First-principles data

W2YNaO8 in I-4 by MS-B86bl -> formation enthalpy -2.37 eV per atom
TiGeSi in Cmmm by HISS+SOC -> volume 14.7 Å3/atom